First-principles data

* C12H24MnN6O2S4 (P2_1/c): rVV10 (remark: without LO-TO splitting) highest optical phonon frequency at Γ 3347 cm-1
* CO2-III, external pressure of 0.5 GPa: LDA electron band mass 1.58 m_e
* NbSe2Cl2, freestanding sheet: r²SCAN electron affinity (EA) 4.12 eV
* YScSe2O6F2 (Pm), +0.8% biaxial strain in the (010) plane: GLLB-SC calculated energy band gap 6.38 eV
* CuBa2O2ClBr (I4mm): r²SCAN calculated energy band gap 0.00 eV
* Al2Se3 (Pna2_1), external pressure of 6 GPa: HSE calculated smallest valence-to-conduction band gap at the same k-point 1.730 eV [lab value: Al2Se3 (wurtzite, P63mc) at ambient pressure: band gap = 3.1 eV (298 K)]
* LuLiS2 (R-3m), (0001) plane strained biaxially by -1.5%: GGA-PBEsol calculated energy band gap 1.65 eV
* CdPb3S4 (Pmm2): mBJ calculated smallest valence-to-conduction band gap at the same k-point 1.117 eV
* Ba4CuAgSb2O8 (I4/mmm): r²SCAN DOS near EF (about ±0.4 eV) 0.286 states/eV per atom
* GaNb2 (I4/mmm), cell parameters taken from Nb2Sn: PET-MAD-S 1.6 (machine-learned potential) K0 96 GPa
* SrO (Pm-3m): B1WC calculated smallest valence-to-conduction band gap at the same k-point 4.171 eV [lab value: SrO (phase not stated): smallest direct gap = 5.79 eV (2 K, at X)]
* MgHg4S4Se (Imm2): GGA-PBEsol calculated density 6.725 g/cm³, mean nearest-neighbour (NN) spacing 2.532 Å, a-axis length 4.183 Å, lattice constant b 4.186 Å, c 29.16 Å, mean distance d_avg of the 4 nearest atoms from the Hg site 2.575 Å